According to r²SCAN+U, MgCoMn3O8 (No. 166) has a volume of 11.0 Å³ per atom.
According to r²SCAN+SOC, Y3SeBr4Cl3 (No. 156) has a valence spin splitting of 48 meV and a conduction spin splitting of 0.00 meV.
At the r²SCAN+rVV10 level, C12H8I4N2O2Ru (No. 2) shows an electrons per atom (filled shells, N 2p) of 3.4, a band centre from the valence band top (filled shells, N 2p) of -5.55 eV, an electrons per atom (filled shells, H 1s) of 0.7, a band centre from the valence band top (filled shells, H 1s) of -6.51 eV, an electrons per atom (filled shells, Ru 4d) of 6.9 and a band centre from the valence band top (filled shells, Ru 4d) of -2.94 eV.
According to r²SCAN, filled skutterudite BaIr4As12 has a plasma frequency of 2.29 eV, a rms Fermi velocity of 2.74 ×10⁵ m/s and a resistivity times mean free path of 28.2 ×10⁻¹⁶ Ω m².
At the r²SCAN+rVV10 level, LiSr2PaS5 (No. 36) shows a field gradient Vzz (Li) of 0.162 ×10²¹ V/m², a field gradient's asymmetry (Li) of 0.78, a quadrupole coupling size (Li) of 0.157 MHz, a highest NQR line (Li) of 0.086 MHz, a field gradient Vzz (Pa) of 27.4 ×10²¹ V/m² and a field gradient's asymmetry (Pa) of 0.49.
At the r²SCAN level, LaGa2Ge2 (No. 164) shows a shear modulus of 30.7 GPa, a Young's modulus of 80.1 GPa, a Poisson ratio of 0.30, a density of 6.17 g/cm³, a hydrostatic bulk modulus of 67.7 GPa and a universal anisotropy index of 1.7.
At the r²SCAN level, PdIn2 (No. 140) shows a unscreened plasma energy of free electrons of 6.65 eV, a least unscreened plasma energy over polarisations of 5.82 eV, a lowest plasmon of 12.26 eV, a plasmonic quality −ε1/ε2 at 633 nm of 1.2, a sunlight absorbed by an opaque piece of 26 % and a daylight through a 10 nm film of 32 %.
According to r²SCAN, AgO (No. 14) has a shear modulus of 19.9 GPa, a Young's modulus of 55.0 GPa, a Poisson ratio of 0.38, a density of 7.60 g/cm³, a hydrostatic bulk modulus of 73.3 GPa and a universal anisotropy index of 2.9. When it is measured, the density is 7.5 g/cm³ (298 K).
According to r²SCAN, BaSr3Ag4 (No. 6) has a resistivity times mean free path along worst axis of 33.3 ×10⁻¹⁶ Ω m².
At the r²SCAN level, MnAl2 (Cmcm) shows a largest spin moment within a sphere of 2.96 μB.
At the HSE level, Gd4Cr4O11 (No. 1) shows a sizes of the largest moments within atomic spheres (Gd) of 6.88 μB and a sizes of the largest moments within atomic spheres (Cr) of 2.68 μB.
At the r²SCAN level, BaCaLa2In4 (No. 166) shows an electrons per atom (filled shells, Ba 5p) of 5.9, a band centre from the Fermi level (filled shells, Ba 5p) of -13.64 eV, an electrons per atom (filled shells, La 5d) of 2.2, a band centre from the Fermi level (filled shells, La 5d) of -1.90 eV, an electrons per atom (filled shells, La 4f) of 0.2 and a band centre from the Fermi level (filled shells, La 4f) of -0.80 eV.
At the r²SCAN+rVV10 level, K3Sr2PaTe6 (No. 12) shows an electrons per atom (filled shells, K 3p) of 6.0, a band centre from the valence band top (filled shells, K 3p) of -13.23 eV, an electrons per atom (filled shells, Pa 6d) of 2.8, an electrons per atom (filled shells, Pa 5f) of 1.7, a band centre from the valence band top (filled shells, Pa 5f) of -0.52 eV and an electrons per atom (filled shells, Te 5s) of 1.8.
According to r²SCAN, Ni2ZrGa (No. 194) has a field gradient Vzz (Ni) of -2.79 ×10²¹ V/m², a field gradient's asymmetry (Ni) of 0.00, a quadrupole coupling size (Ni) of 10.9 MHz, a highest NQR line (Ni) of 5.47 MHz, a field gradient Vzz (Zr) of -5.47 ×10²¹ V/m² and a field gradient's asymmetry (Zr) of 0.00.
According to r²SCAN, NbAu2 (No. 191) has an interband ε2 (0.5 eV) of 8.7, an interband ε2 (0.75 eV) of 13, an interband ε2 (1 eV) of 24, an interband ε2 (1.25 eV) of 33, an interband ε2 (1.5 eV) of 43 and an interband ε2 (2 eV) of 38.
At the r²SCAN level, La3IrGa3Ge2 (No. 189) shows a states at the Fermi level of 0.30 per eV per atom.
According to r²SCAN, Y2CoAl (No. 123) has an electrons per atom (filled shells, Y 4d) of 2.2, a band centre from the Fermi level (filled shells, Y 4d) of -1.82 eV, an electrons per atom (filled shells, Co 3d) of 7.8, a band centre from the Fermi level (filled shells, Co 3d) of -1.96 eV, an electrons per atom (filled shells, Al 3p) of 2.3 and a band centre from the Fermi level (filled shells, Al 3p) of -1.88 eV.
According to r²SCAN, MnPt3 (No. 194) has an absorption of a small sphere in water (400 to 700 nm) of 14 μm²/μm³ and an absorption of a small sphere in water (700 to 1350 nm) of 4.2 μm²/μm³.
At the r²SCAN+rVV10 level, La6Ge2Bi3Te (No. 12) shows an electrons per atom (filled shells, La 5d) of 2.0, an electrons per atom (filled shells, La 4f) of 0.1, a band centre from the Fermi level (filled shells, La 4f) of -0.93 eV, an electrons per atom (filled shells, Ge 4s) of 1.4, a band centre from the Fermi level (filled shells, Ge 4s) of -7.02 eV and an electrons per atom (filled shells, Ge 4p) of 3.1.
At the r²SCAN+rVV10 level, MgIn12Bi6 (No. 166) shows a states at the Fermi level per eV per atom of its element (In 5s) of 0.15, a states at the Fermi level per eV per atom of its element (In 5p) of 0.31, a states at the Fermi level per eV per atom of its element (Bi 6s) of 0.041 and a states at the Fermi level per eV per atom of its element (Bi 6p) of 0.65.
At the r²SCAN+rVV10 level, C16H14Br2CuN2O4 (No. 15) shows a magnetisation of 0.029 T.
According to r²SCAN, NaTl2CuF8 (No. 2) has a net moment of 0.00 μB per atom.
At the r²SCAN shifted to the HSE06 gap level, Rb3CeF7 (No. 8) shows a refractive index at long wavelengths of 1.46, an electronic permittivity of 2.13, a refractive index at 589 nm of 1.48, a birefringence at long wavelengths of 0.007, a birefringence at 589 nm of 0.007 and a Abbe number of 43.
According to r²SCAN+rVV10, MnSbTe3 (No. 62) has a magnetisation of 0.32 T and a spin polarisation at Fermi level of 100 %.